Computed values

InSn(BF4)F2 (space group C2)
functional: r²SCAN+rVV10
mass per unit volume: 3.42 g/cm^3

BaCrV2O8 (space group P-3m1)
functional: r²SCAN+U
mass per unit volume: 3.84 g/cm^3

Ag3SiF8 (space group C222)
functional: r²SCAN
remark: elastically unstable
mass per unit volume: 4.27 g/cm^3

AgGaCr2O8 (space group P-3)
functional: r²SCAN
mass per unit volume: 4.23 g/cm^3

SnV6O12 (space group R-3)
functional: r²SCAN+U
mass per unit volume: 5.36 g/cm^3

AgGa2Al9 (space group P4/mmm)
functional: r²SCAN
remark: elastically unstable
mass per unit volume: 4.05 g/cm^3

C10H24N2O4 (space group C2/m)
functional: r²SCAN+rVV10
remark: elastically unstable
mass per unit volume: 1.17 g/cm^3

K4BaSi3O9 (space group Ama2)
functional: r²SCAN
mass per unit volume: 3.20 g/cm^3

C8H11ClCoN3O5P (space group C2/m)
functional: r²SCAN+rVV10
mass per unit volume: 1.88 g/cm^3

LuTaO4 (space group I4_1/a)
functional: r²SCAN
remark: elastically unstable
mass per unit volume: 9.80 g/cm^3
lab value: LuTaO4 (phase not stated): density 9.75 g/cm³

LaPtCuSn2 (space group P4/nmm)
functional: r²SCAN
mass per unit volume: 9.51 g/cm^3

Cu2AuF8 (space group C2/m)
functional: r²SCAN+rVV10
mass per unit volume: 5.51 g/cm^3

RbMnHP3O10 (space group C2)
functional: r²SCAN+U
mass per unit volume: 2.93 g/cm^3

Fe5Pt (space group P4/mmm)
functional: r²SCAN
mass per unit volume: 10.5 g/cm^3

Li3Nb7O19 (space group P63/m)
functional: r²SCAN
remark: elastically unstable
mass per unit volume: 4.81 g/cm^3

Ta2CSb2 (space group R-3m)
functional: r²SCAN+rVV10
remark: elastically unstable
mass per unit volume: 10.5 g/cm^3

C12H12DyNaO12 (space group C222_1)
functional: r²SCAN+rVV10
mass per unit volume: 2.34 g/cm^3

LaGaO3 (space group I4/mcm)
functional: r²SCAN
mass per unit volume: 7.26 g/cm^3
lab value: LaGaO3 (perovskite, Pnma): density 7.208 g/cm³ (from unit-cell volume)

ZrTi2 (space group Cmcm)
functional: r²SCAN
remark: elastically unstable
mass per unit volume: 5.35 g/cm^3

GeSiF6 (space group Fmmm)
functional: r²SCAN+rVV10
remark: elastically unstable
mass per unit volume: 2.87 g/cm^3

Sr4Nb3O10(PO4) (space group P1)
functional: r²SCAN
mass per unit volume: 4.88 g/cm^3

Cu8Se5S (space group F-43m)
functional: r²SCAN
mass per unit volume: 6.06 g/cm^3

ZrS2 (space group P63/mmc)
functional: r²SCAN+rVV10
remark: elastically unstable
mass per unit volume: 3.44 g/cm^3
lab value: ZrS2 (hexagonal, P-3m1): density 3.82 g/cm³ (theoretical density)

C12H12NaO12Sm (space group C2221)
functional: r²SCAN+rVV10
mass per unit volume: 2.23 g/cm^3

V6GaGe (space group Pm-3)
functional: r²SCAN
mass per unit volume: 6.86 g/cm^3

Ba7Ca3 (space group Amm2)
functional: r²SCAN
mass per unit volume: 3.05 g/cm^3

C8H9BCuF6N4 (space group P4/nbm)
functional: r²SCAN+rVV10
mass per unit volume: 1.93 g/cm^3

Ti6CrBi2 (space group P-62m)
functional: r²SCAN
mass per unit volume: 7.43 g/cm^3

Ca2PtCu3Sn4 (space group P-4m2)
functional: r²SCAN
mass per unit volume: 7.29 g/cm^3

Mg4InGa5 (space group P4/mmm)
functional: r²SCAN
mass per unit volume: 4.84 g/cm^3

Zn7Ga (space group I4/mmm)
functional: r²SCAN
remark: elastically unstable
mass per unit volume: 7.45 g/cm^3

PuGa4 (space group Imma)
functional: r²SCAN
mass per unit volume: 9.21 g/cm^3